{"formula": "OH-terminated α-cristobalite SiO2(101), 4.9 single SiOH/nm²", "case": "reaction O-MoOCl3* + H2O → O-MoCl3(OH)2* (addition across a double bond; following O-H* + MoOCl4 → O-MoOCl3* + HCl; the grafted Mo is bonded to one O of the surface), 1.63 nm² cell", "xc": "r2SCAN+rVV10", "remark": "not checked against measurements; a higher saddle may lie on the way", "activation barrier from the adsorbed state [eV]": 1.69, "TS energy vs. separated reactants [eV]": 0.73, "activation energy for the back reaction [eV]": 0.57}
{"formula": "Si(111), with one H on each top Si atom", "case": "etch step (*Si)SiH2F + HF(g) → *SiH + SiH2F2(g) (HF breaking the last Si-Si back bond), 1.15 nm² cell", "xc": "ωB97M-V//r2SCAN+rVV10 with a CCSD(T) cluster correction", "remark": "r2SCAN+rVV10 missed its lab check on barriers", "intrinsic activation energy (relative to the adsorbed reactant) [eV]": 1.73, "E_TS relative to the separated reactants [eV]": 1.44, "reverse reaction barrier with the products still adsorbed [eV]": 2.87}